Computed values

[LDA] wurtzite AlN co-doped with Be (12.5% of cation sites) and Hf (12.5% of cation sites), stress-free, one quasi-random Al36Be6Hf6N48 cell, uniform polarization reversal through the layered hexagonal structure (remark: not checked against measurements): polarisation switching barrier = 135.0 meV per formula unit, energy of the switched state relative to the initial state, with the dopant sites unchanged = -2.6 meV per formula unit, spontaneous polarization P_s (half the switched charge along c) = 122.4 μC cm⁻²
[r2SCAN] wurtzite GaN co-doped with Be (12.5% of cation sites) and Ge (12.5% of cation sites), stress-free, one quasi-random Ga36Be6Ge6N48 cell, uniform polarization reversal through the layered hexagonal structure (remark: not checked against measurements): polarisation switching barrier = 460.8 meV per formula unit, energy of the switched state relative to the initial state, with the dopant sites unchanged = 0.7 meV per formula unit, spontaneous polarization P_s (half the switched charge along c) = 137.5 μC cm⁻²
[LDA] wurtzite AlN with Zn on 8.33% of the cation sites and Zr on 8.33% of the cation sites, (0001) film at -2% biaxial strain, one quasi-random Al40Zn4Zr4N48 cell, uniform polarization reversal through the layered hexagonal structure (remark: not checked against measurements): polarisation switching barrier = 481.2 meV per formula unit, energy of the switched state relative to the initial state, with the dopant sites unchanged = 3.3 meV per formula unit, spontaneous polarization P_s (half the switched charge along c) = 137.2 μC cm⁻²
[PBEsol] Be-doped wurtzite ZnO with Be on 25% of cation sites, (0001) film at +3% biaxial strain, one quasi-random Zn36Be12O48 cell, lowest unconstrained path found for polarization reversal in 48 formula units (remark: not checked against measurements): polarisation switching barrier = 41.8 meV per formula unit